| crystal | system | functional | remark | result |
|---|---|---|---|---|
| non-crystalline InGaZnO4 | In atom (bonded to 5 O; 3.49 Å from the defect) at interstitial H (charge -1; as H on metal; nearest metals Zn at 1.7 Å, Zn at 1.7 Å, Ga at 2.8 Å, Zn at 3.4 Å and Ga at 3.5 Å) | DFT (r2SCAN) | such values missed their lab check, which had only other elements; a learned potential made the glass; usually not the lowest form at this charge; includes a lasting rearrangement of the glass | ¹¹⁵In NQCC (C_Q) 268 MHz; EFG tensor asymmetry 0.26 |
| I in place of one Si atom 5.4 Å below the Si-terminated C49-TiSi2(021) surface | axes a < c < b | RPBE on rescaled rev-vdW-DF2 geometries | the same calculation in rev-vdW-DF2 missed its lab check on pure metals; the real surface would probably be partly covered by its own adatoms | energy to replace one silicon atom with iodine, referred to gaseous HI less half a molecule of H2 and to solid silicon 3.98 eV |